Task: estimate the CCSD(T)//PBE0-D3(BJ) result for the gas-phase reaction TeH(SiH3) → TeH + SiH3 (remark: spin-orbit coupling is treated only roughly).
Answer: DH_298 (bond dissociation enthalpy) 258.9 kJ/mol

Task: estimate the ωB97M(2)//PBE0-D3(BJ) result for the gas-phase reaction Co(Me-amd)3 → Co(Me-amd)2 + Me-amd (Me-amd: N,N'-dimethylacetamidinato) (remark: not checked against measurements; the functionals disagree widely; far from the other functionals; a ground state's spin is unsure).
Answer: DH_298 (bond dissociation enthalpy) 262.1 kJ/mol

Task: estimate the ωB97M-V//PBE0-D3(BJ) result for the gas-phase reaction TaEt → Ta + Et (remark: spin-orbit coupling is treated only roughly).
Answer: DH_298 (bond dissociation enthalpy) 185.3 kJ/mol, ΔG (298 K, 1 bar) 152 kJ/mol, ΔG (500 K, 1 bar) 129 kJ/mol and ΔG (700 K, 1 bar) 106 kJ/mol

Q: What does ωB97M-V//PBE0-D3(BJ) give for the gas-phase reaction TeHF → TeH + F (remark: spin-orbit coupling is treated only roughly)?
A: The DH_298 (bond dissociation enthalpy) is 331.1 kJ/mol, the ΔG (298 K, 1 bar) is 298 kJ/mol, the ΔG (500 K, 1 bar) is 275 kJ/mol and the ΔG (700 K, 1 bar) is 252 kJ/mol.

Q: What does PBE0-D3(BJ) give for the gas-phase reaction Ti(NMe2)3(NC4H8) → Ti(NMe2)3 + NC4H8 (NC4H8: pyrrolidino) (remark: not checked against measurements)?
A: The DH_298 (bond dissociation enthalpy) is 310.3 kJ/mol and the entropy of reaction, ΔS_rxn (T = 298 K, P = 1 bar) is 177 J/(mol K).

Task: estimate the r²SCAN-D4//PBE0-D3(BJ) result for the gas-phase reaction Hf(NMe2)4 → Hf(NMe2)3 + NMe2 (remark: not checked against measurements).
Answer: DH_298 (bond dissociation enthalpy) 362.5 kJ/mol

Q: What does PBE0-D3(BJ) give for the gas-phase reaction SiEt(OMe)3 → Si(OMe)3 + Et?
A: The DH_298 (bond dissociation enthalpy) is 371.1 kJ/mol and the entropy of reaction, ΔS_rxn (T = 298 K, P = 1 bar) is 192 J/(mol K).

Q: What does CCSD(T)//PBE0-D3(BJ) give for the gas-phase reaction YCl2(OiPr) → YCl2 + OiPr (remark: not checked against measurements)?
A: The DH_298 (bond dissociation enthalpy) is 505.9 kJ/mol.

Task: estimate the PBE0-D3(BJ) result for the gas-phase reaction SbMe2(nPr) → SbMe2 + nPr.
Answer: DH_298 (bond dissociation enthalpy) 229.0 kJ/mol and entropy of reaction, ΔS_rxn (T = 298 K, P = 1 bar) 183 J/(mol K)

Q: What does PBE0-D3(BJ) give for the gas-phase reaction Sn(tBu)(NMe2)3 → Sn(tBu)(NMe2)2 + NMe2 (remark: not checked against measurements)?
A: The DH_298 (bond dissociation enthalpy) is 223.0 kJ/mol and the entropy of reaction, ΔS_rxn (T = 298 K, P = 1 bar) is 200 J/(mol K).

Q: What does ωB97M(2)//PBE0-D3(BJ) give for the gas-phase reaction HfHCl3 → HfCl3 + H (remark: not checked against measurements)?
A: The DH_298 (bond dissociation enthalpy) is 316.8 kJ/mol.

Q: What does r²SCAN-D4//PBE0-D3(BJ) give for the gas-phase reaction CoEt(CO)4 → CoEt(CO)3 + CO (remark: this method missed its lab check)?
A: The DH_298 (bond dissociation enthalpy) is 113.9 kJ/mol.

Task: estimate the ωB97M(2)//PBE0-D3(BJ) result for the gas-phase reaction TiF(OMe)3 → TiF(OMe)2 + OMe (remark: not checked against measurements).
Answer: DH_298 (bond dissociation enthalpy) 397.3 kJ/mol

Q: What does r²SCAN-D4//PBE0-D3(BJ) give for the gas-phase reaction Mo(Me-amd)3 → Mo(Me-amd)2 + Me-amd (Me-amd: N,N'-dimethylacetamidinato) (remark: not checked against measurements)?
A: The DH_298 (bond dissociation enthalpy) is 331.3 kJ/mol.

Q: What does ωB97M-V//PBE0-D3(BJ) give for the gas-phase reaction BaEt2 → BaEt + Et (remark: not checked against measurements)?
A: The DH_298 (bond dissociation enthalpy) is 189.1 kJ/mol, the ΔG (298 K, 1 bar) is 137 kJ/mol, the ΔG (500 K, 1 bar) is 100 kJ/mol and the ΔG (700 K, 1 bar) is 63 kJ/mol.

Task: estimate the PBE0-D3(BJ) result for the gas-phase reaction Zr(SiMe3)(NMe2)3 → Zr(NMe2)3 + SiMe3 (remark: not checked against measurements).
Answer: DH_298 (bond dissociation enthalpy) 255.0 kJ/mol and entropy of reaction, ΔS_rxn (T = 298 K, P = 1 bar) 187 J/(mol K)